Formula; Symmetry; Case; Theory; γ_surf [J/m^2]
orthorhombic Ba2InSbS5; Pnma, #62; (100) surface; r2SCAN+rVV10; 0.40
orthorhombic BaAu; Pnma, #62; (210) surface; r²SCAN; 0.47
chalcopyrite AgGaTe2; -; (211) surface; r2SCAN+rVV10; 0.50
tetragonal ordered Ba1.5Sr0.5CaMoO6; P-4m2, #115; (211) surface; r²SCAN; 1.06